ordered Si$_{0.5}$Ge$_{0.1}$Sn$_{0.4}$ (No. 119), under 4 GPa pressure / r2SCAN / volume: 24.7 Å³/atom